Computed values

compound & functional & remark & eWF [eV] \\
\hline
crystalline CuOs/amorphous Al$_{2}$O$_{3}$ gate stack, with 7 interfacial O atoms per nm² & r2SCAN & a learned potential made the glass; this method failed its lab check & 5.972 \\